Simulation summary

Calculations on Ag3AuAl2 [Amm2] with GGA-PBEsol yield a ΔHf of -0.19 eV atom⁻¹.
With r2SCAN meta-GGA, we obtain for Sc2Mo2BC2 [P1] a ΔHf of -0.46 eV atom⁻¹.
Calculations on MgCu3Ga2 [P6_3/mmc] with r2SCAN meta-GGA yield a ΔHf of -0.12 eV atom⁻¹.
With GGA-PBEsol, we obtain for MgRuIrGe [F-43m] a ΔHf of -0.31 eV atom⁻¹.
Calculations on YNi4Sb2 [P4_2/mnm] with optPBE-vdW (remark: doubtful: it includes the strain energy of another functional's geometry) yield a ΔHf of -0.39 eV atom⁻¹.
With BEEF-vdW, we obtain for Au5Ga2Ge2 [C2/m] (remark: doubtful: it includes the strain energy of another functional's geometry) a ΔHf of 0.02 eV atom⁻¹.
Calculations on CuAlSeS [P-4] with PET-MAD-S 1.6+D3(BJ) (machine-learned potential) yield a ΔHf of -0.87 eV atom⁻¹.
With OFR2, we obtain for RuSn2 [I4/mcm] a ΔHf of -0.12 eV atom⁻¹.
With GGA-PBEsol, we obtain for Hf3ZrCN2 [R3m] a ΔHf of -1.36 eV atom⁻¹.
With r2SCAN meta-GGA, we obtain for Ba3MoO6 [C2/m] a ΔHf of -2.79 eV atom⁻¹.
With LAK, we obtain for Ba3TaN3 [Cmcm] (remark: doubtful: it includes the strain energy of another functional's geometry) a ΔHf of -0.97 eV atom⁻¹.
Calculations on La5Zn4Al [P4/mmm] with PET-OMat-S (machine-learned potential) yield a ΔHf of -0.33 eV atom⁻¹.
Calculations on BaIrO5 [P-1] with r2SCAN meta-GGA yield a ΔHf of -1.29 eV atom⁻¹.
Calculations on CuAgP2Se2 [Pmc2_1] with r2SCAN-L (remark: doubtful: it includes the strain energy of another functional's geometry) yield a ΔHf of -0.09 eV atom⁻¹.
With GGA-PBEsol, we obtain for Sc5PdGa4 [P4/mmm] a ΔHf of -0.70 eV atom⁻¹.
Calculations on Ta3Nb5 [Im-3m] with SOGGA yield a ΔHf of 0.00 eV atom⁻¹.
With r2SCAN meta-GGA, we obtain for Ca4PbGeO8 [Cmmm] a ΔHf of -2.42 eV atom⁻¹.
With MACE-MPA-0 (machine-learned potential), we obtain for Si2CGe [C2/m] a ΔHf of 0.37 eV atom⁻¹.
Calculations on CsLaTe2 [R3m] with PBEsol+D3(BJ) (remark: doubtful: it includes the strain energy of another functional's geometry) yield a ΔHf of -1.47 eV atom⁻¹.
Calculations on Nb4MoGe3 [I4/mcm] with HSE06 hybrid DFT (remark: doubtful: it includes the strain energy of another functional's geometry) yield a ΔHf of -0.54 eV atom⁻¹.
Calculations on RuNi4Si10 [R-3m] with GGA-PBEsol yield a ΔHf of -0.44 eV atom⁻¹.
With r2SCAN+rVV10, we obtain for W3OsS4 [P-1] (remark: doubtful: it includes the strain energy of another functional's geometry) a ΔHf of -0.28 eV atom⁻¹.
Calculations on Co5Al3 [Cmmm] with SevenNet-0 (machine-learned potential) yield a ΔHf of -0.41 eV atom⁻¹.
Calculations on Sr2Bi3 [Immm] with WC (remark: doubtful: it includes the strain energy of another functional's geometry) yield a ΔHf of -0.80 eV atom⁻¹.